Simulation summary

At the HSE06 on r²SCAN geometries level, a Zn atom (neighbours O at 1.90, 1.92, 2.00 and 2.06 Å; nearest metal Zn at 2.76 Å; 4.83 Å from the defect) at an O vacancy (charge +1; the missing O was bonded to 1 In, 1 Ga and 2 Zn; nearest metals In at 1.8 Å, Zn at 2.4 Å, Zn at 2.4 Å, Ga at 2.7 Å and Zn at 3.4 Å) in In-Ga-Zn oxide (amorphous, 1:1:2 metal atomic ratio) (remark: a learned potential made the glass; this form is never the stable one in HSE06) shows a s-orbital spin population in the atom's PAW sphere of 0.002 electrons, a p contribution to the atom's net spin in its projector augmented-wave (PAW) sphere of 0.002 electrons and an on-site d spin population (PAW sphere) of 0.001 electrons.

At the DFT (r2SCAN) level, an O atom (neighbours Zn at 1.87 Å (which has 4 O), Zn at 1.90 Å (3 O), In at 2.04 Å (6 O); 3.32 Å from the defect) at an O vacancy (charge +1; the missing O was bonded to 2 In and 2 Zn; nearest metals Zn at 1.9 Å, In at 2.1 Å, In at 2.4 Å, Ga at 3.0 Å and Zn at 3.4 Å) in amorphous InGaZnO4 (remark: a learned potential made the glass; it may ionize in a larger cell; this form is never the stable one in HSE06) shows a s-orbital spin population in the atom's PAW sphere of 0.006 electrons and a p contribution to the atom's net spin in its projector augmented-wave (PAW) sphere of 0.040 electrons.